First-principles data

## gaseous Co(Me-amd)(C2H5), Me-amd: N,N'-dimethylacetamidinate
ωB97M-V//ωB97X-D3(BJ) results
remark: a ground state's spin is unsure
energy of the doublet relative to the quartet: 26.5 kJ/mol